First-principles data

| Formula | System | Method | Shortest bond from adsorbate N to surface Cu [Å] |
|---|---|---|---|
| N,N'-dimethylacetamidine adsorbed on bare Cu(111) | molecular adsorption, coverage 1.14 nm⁻² | rev-vdW-DF2 | 2.06 |